Within r²SCAN, BaSr3Mg8 (R3m, #160) is found to have a mean Bader charge on barium atoms of 0.90 e, a mean Bader charge on strontium atoms of 1.18 e and a mean Bader charge on magnesium atoms of -0.56 e.
Within r²SCAN, Cr2ZrS4 (C2/m, #12) is found to have a cell volume per atom of 18.6 Å³ per atom.
AlTaO4 (I41md) was studied in r2SCAN + spin-orbit coupling, where its spin splitting of the valence band equals 0.00 meV, its conduction-band spin splitting equals 37 meV and its spin-splitting parameter α of the conduction band equals 0.27 eV Å.
Within r²SCAN, Mn3NiAl4 (Pmmm) is found to have a cell volume per atom of 13.2 Å³ per atom.